Calculated properties

crystal; symmetry; method; result
Au1 C1 Cr1 Sc2; P4/mmm; DFT (r2SCAN); "mean Bader charge (Sc) 1.68 e; mean Bader charge (Cr) 0.69 e; mean Bader charge (Au) -1.98 e; mean Bader charge (C) -2.07 e"
ScNiIrSi2; I-4m2; DFT (r2SCAN); "mean Bader charge (Sc) 1.64 e; mean Bader charge (Ni) -0.29 e; mean Bader charge (Ir) -2.16 e; mean Bader charge (Si) 0.41 e"
Ba1 La1 S6 Sb2; P2₁/c; r2SCAN+rVV10; "mean Bader charge (Ba) 1.51 e; mean Bader charge (La) 1.93 e; mean Bader charge (Sb) 1.25 e; mean Bader charge (S) -0.99 e"
MnSn2I6; P-31m; r2SCAN+U+rVV10; "mean Bader charge (Mn) 1.22 e; mean Bader charge (Sn) 0.97 e; mean Bader charge (I) -0.52 e"
C16H15N; P21; r2SCAN+rVV10; "mean Bader charge (C) 0.02 e; mean Bader charge (H) 0.07 e; mean Bader charge (N) -1.33 e"
Bi1 Ca2 Hf1 O6; R3; DFT (r2SCAN); "mean Bader charge (Ca) 1.60 e; mean Bader charge (Bi) 2.17 e; mean Bader charge (Hf) 2.67 e; mean Bader charge (O) -1.34 e"
Mg1 Sc2; P3̄m1; DFT (r2SCAN); mean Bader charge (Mg) -0.58 e
P1 Si2 Te3 Th6; C2/m; r2SCAN+rVV10; "mean Bader charge (Th) 1.67 e; mean Bader charge (Si) -2.02 e; mean Bader charge (P) -2.05 e; mean Bader charge (Te) -1.31 e"
Cd1 F6 Mg1 Pd1; P3̄1c; DFT (r2SCAN); "mean Bader charge (Mg) 1.79 e; mean Bader charge (Cd) 1.55 e; mean Bader charge (Pd) 1.31 e; mean Bader charge (F) -0.77 e"
Cu1 Zr3; Cmcm; DFT (r2SCAN); "mean Bader charge (Zr) 0.54 e; mean Bader charge (Cu) -1.62 e"
O14 P2 Pb3 W1 Zn3; P321; DFT (r2SCAN); "mean Bader charge (Pb) 1.51 e; mean Bader charge (Zn) 1.39 e; mean Bader charge (W) 3.16 e; mean Bader charge (P) 3.85 e; mean Bader charge (O) -1.40 e"
C₅H₁₄Cl₄N₃Sb; P1̄; r2SCAN+rVV10; "mean Bader charge (N) -1.29 e; mean Bader charge (H) 0.12 e; mean Bader charge (Sb) 1.68 e; mean Bader charge (C) 0.61 e; mean Bader charge (Cl) -0.63 e"
C₁₉H₁₄F₃N₃; P1̄; r2SCAN+rVV10; "mean Bader charge (C) 0.27 e; mean Bader charge (H) 0.06 e; mean Bader charge (N) -1.30 e; mean Bader charge (F) -0.68 e"
SrBiBS4; P21/m; DFT (r2SCAN); "mean Bader charge (Sr) 1.57 e; mean Bader charge (Bi) 1.42 e; mean Bader charge (B) 1.62 e; mean Bader charge (S) -1.15 e"
Ga1 In2 Pd5; Pbam; DFT (r2SCAN); "mean Bader charge (Pd) -0.42 e; mean Bader charge (In) 0.76 e; mean Bader charge (Ga) 0.59 e"
Cr1 La4 O1 Se6; Pmn2₁; DFT (r2SCAN); "mean Bader charge (La) 1.90 e; mean Bader charge (Cr) 1.08 e; mean Bader charge (O) -1.38 e; mean Bader charge (Se) -1.22 e"
Co1 La1 O6 Te1; P312; r2SCAN+U; "mean Bader charge (La) 2.32 e; mean Bader charge (Co) 1.54 e; mean Bader charge (Te) 3.41 e; mean Bader charge (O) -1.21 e"
Ge1 Ni8 V2; C2/m; DFT (r2SCAN); "mean Bader charge (V) 1.09 e; mean Bader charge (Ni) -0.29 e; mean Bader charge (Ge) 0.12 e"
Cd3 Cu2 P10; R3m; DFT (r2SCAN); "mean Bader charge (Cu) 0.28 e; mean Bader charge (Cd) 0.45 e; mean Bader charge (P) -0.19 e"
Ca4 Ga3 Mg1; P4/mmm; DFT (r2SCAN); "mean Bader charge (Ca) 1.28 e; mean Bader charge (Mg) -0.20 e; mean Bader charge (Ga) -1.63 e"
C18H14ClP; P-1; r2SCAN+rVV10; "mean Bader charge (C) -0.13 e; mean Bader charge (H) 0.06 e; mean Bader charge (P) 1.70 e; mean Bader charge (Cl) -0.26 e"
CaLaPtZn; Amm2; DFT (r2SCAN); "mean Bader charge (Ca) 1.34 e; mean Bader charge (La) 1.37 e; mean Bader charge (Pt) -1.85 e; mean Bader charge (Zn) -0.86 e"
C₁₅H₉BrN₂O; P1̄; r2SCAN+rVV10; "mean Bader charge (C) 0.19 e; mean Bader charge (H) 0.10 e; mean Bader charge (O) -1.18 e; mean Bader charge (N) -1.27 e; mean Bader charge (Br) -0.07 e"
Ge4 La1 Rh6; P6̄m2; DFT (r2SCAN); "mean Bader charge (La) 1.58 e; mean Bader charge (Rh) -0.44 e; mean Bader charge (Ge) 0.26 e"